Simulation summary

Compound  Symmetry  System  Functional  Remark  Result
alpha2-GaTi$_{3}$  -  -  PBEsol+DMFT  -  largest lasting magnetic moment of any d shell in the paramagnetic regime 0.179 μ_B; largest instantaneous d-electron local moment 1.669 μ_B; m*/m$_{band}$ 1.242
PtGaAl2  Cmcm  -  SevenNet-l3i5 (machine-learned potential)  -  minimum optical phonon frequency ω$_{min}$ at the Γ point (imaginary modes negative) 47.81 cm^-1
Sn$_{2}$ZrHfSe$_{8}$  P$\bar{1}$  -  vdW-DF-cx  doubtful: it includes the strain energy of another functional's geometry  formation energy -0.8 eV per atom
GaAl$_{4}$N$_{5}$  Immm  -1.2% equibiaxial strain in (001)  r2SCAN meta-GGA  -  maximum distance from Ga to its first-shell neighbors 2.074 angstrom; strain component in the direction normal to (001) 0.384 %
Al$_{2}$CuIrAg$_{2}$  F222  -  HSE06 hybrid DFT  -  formation energy -0.2 eV per atom
Sc$_{4}$CSe$_{3}$  Cmmm  -  r2SCAN meta-GGA  -  electron-phonon coupling constant λ 0.326; electron mean free path at 300 K 6.245 nm
Al$_{3}$P$_{2}$As  P3m1  P = 2 GPa  DFT (PBEsol)  without LO-TO splitting  maximum zone-center phonon frequency (no LO-TO splitting) 447 cm^-1
Sn$_{2}$RuMgO$_{6}$  C2/m  -  r2SCAN meta-GGA  doubtful: it relaxed to a cell whose proportions differ from the given one's by over 8%  transverse elastic wave velocity in the polycrystal 2.776 km/s; Debye temperature from elastic constants 410.1 K